| crystal | symmetry | case | theory | remark | result |
|---|---|---|---|---|---|
| cleavage of the Ga–As bond by HBr in water for the GaCl2(H2O)-AsH2 cluster model of GaAs | - | 3 further explicit waters, etchant at 1 mol/L, its parts already together, a path on which the metal first binds the new group | PBE0-D3(BJ)/SMD//B3LYP-D4 | this method missed its lab check; the metal has fewer neighbors than in many solids, so may react far more easily than its film; the metal may hold too few waters; ωB97M-V's barriers on metals are below measured ones | Gibbs free energy barrier at 25 °C (largest rise from the reactants or any preceding minimum) 33.6 kJ/mol; log10 k (Eyring, per bond, k in s⁻¹, 25 °C, 1 M preassociated etchant) 6.9 |
| Ta(HBr)(NH2)Br on N-terminated ε-TaN(10-11) | - | - | rev-vdW-DF2 | - | d_min(Ta–N), adsorbate Ta to surface N 1.99 Å; minimum Ta(ads)-Ta(surf) bond distance 2.79 Å; d_min(N–Ta), adsorbate N to surface Ta 2.17 Å; longest Ta-Br bond length in the adsorbate 2.84 Å; Br–H bond distance in the adsorbate 1.48 Å; Ta–N bond distance in the adsorbate 2.17 Å |
| an adlayer of NH on Cu(111) | - | 0.9 nm² cell | r²SCAN+rVV10//rev-vdW-DF2 | the surface itself rearranges | mean energy of formation per adsorbate from NH3(g) and H2(g) at 6.7 per nm² 0.80 eV; mean energy of formation per adsorbate from NH3(g) and H2(g) at 8.9 per nm² 1.02 eV |
| supported Pd_4 cluster on a single layer of MoS2 | - | unreacted with the surface | GGA-PBEsol | the same calculation in r2SCAN+rVV10 missed its lab check | energy of the heaped or upright form less the flat-lying form 0.10 eV |
| GaCl2(H2O)-PH2 + Br2 reaction in water (Ga–P bond oxidation, cluster model of GaP) | - | 3 further explicit waters, etchant at 1 mol/L, multistep oxidation | ωB97M-V/C-PCM//B3LYP-D4 | this method missed its lab check; includes the metal's uptake of water; the metal may hold too few waters | reactant-complex free energy at 25 °C, referenced to the free reactants -3.6 kJ/mol; Gibbs energy of the first transition state relative to the separated reactants (P-Br forms and Br-Br breaks, 25 °C) 29.0 kJ/mol; Gibbs energy of the intermediate relative to the separated reactants (with the bond whole and no new group other than water on the metal after the oxidant has split, 25 °C) -149.8 kJ/mol; Gibbs free energy change from the separated reactants to the product complex at 25 °C -242.6 kJ/mol |
| 2×1-reconstructed (100) face of silicon with each row consisting of identically oriented NH2–Si–Si–H dimers | - | band of the Mo-N stretch of NH bonded to Mo and Si (mixed with the Si-N stretch of NH bonded to Mo and Si; one mode per cell) at the reacting site after the step N-H* + MoO2Cl2 → N-MoO2Cl* + HCl, 1.2 nm² cell | rev-vdW-DF2 | the product may have lower forms | ν̃_harm 821 cm⁻¹ |
| single oxygen vacancy with an added NH unit near the amorphous Al2O3/amorphous In3GaZn2O8 heterointerface | - | 0.4 Å into the amorphous In3GaZn2O8 from interface 1 | r²SCAN | one site in one model; a metastable level in HSE06; the glass itself may hold the carrier; the same calculation in HSE06 missed its lab check | E_t − E_v (+2/+1), a-In3GaZn2O8 0.89 eV; E_t − E_v (+1/0), a-In3GaZn2O8 0.17 eV |
| Sn-doped CaTiO3 perovskite (5 Sn replacing Ti per 8 f.u.) | - | one quasi-random cell, stress-free, space group P1, pseudocubic axes a ≤ b ≤ c | LDA | the same calculation in PBEsol on the r2SCAN+rVV10 structure missed its lab check | ε_∞ along a 4.80; electronic dielectric constant ε_∞ along b 4.82; optical dielectric constant along the c axis 4.81 |
| amorphous InGaZnO4 | - | Zn atom (bonded to 5 O; 2.73 Å from the defect) at an O vacancy holding one H (charge +1; as H on metal; the missing O was bonded to 1 In and 2 Ga; nearest metals Ga at 1.9 Å, Ga at 2.1 Å, In at 2.3 Å, Zn at 2.8 Å and Zn at 3.1 Å) | LAK on r²SCAN geometries | such values missed their lab check; a learned potential made the glass; includes a lasting rearrangement of the glass | ⁶⁷Zn quadrupole coupling constant (C_Q) 13.9 MHz |
| beta-Ga2O3 | C2/m | C on O's site, on the O site with 4 Ga neighbours at a mean 2.01 Å, net spin 1 μB at charge -1 and 0 μB at charge -2, in a metastable form at charge -1 | HISS | such values missed their lab check | Franck–Condon energy E_FC in final charge state -1, from the ground-state geometry of initial charge state -2 1.16 eV; mean number of phonons emitted (Huang–Rhys factor) on relaxing in charge state -1 from the charge -2 geometry 28; ħΩ (charge -1, -1/-2 configuration coordinate) 36 meV; Franck–Condon energy E_FC in final charge state -2, from the ground-state geometry of initial charge state -1 1.31 eV; mean number of phonons emitted (Huang–Rhys factor) on relaxing in charge state -2 from the charge -1 geometry 27; ħΩ (charge -2, -1/-2 configuration coordinate) 43 meV |
| gaseous InBr2(thf) | - | name: dibromo(tetrahydrofuran)indium | ωB97M-V//ωB97X-D3(BJ) | not checked against measurements | adiabatic electron affinity (EA_a) 2.86 eV |
| the gas-phase dissociative electron attachment e⁻ + MoO(OMe) → MoO⁻ + OCH3 | - | - | B2GP-PLYP-D3(BJ)//ωB97X-D3(BJ) | not checked against measurements; a ground state's spin is unsure | thermochemical threshold at 0 K 3.59 eV |